compound, symmetry, system, theory, WF [eV]
rhombohedral V3Cr2Al2(11-20) surface, "R-3m, no. 166", 10.5 Å thick, PBEsol, 4.6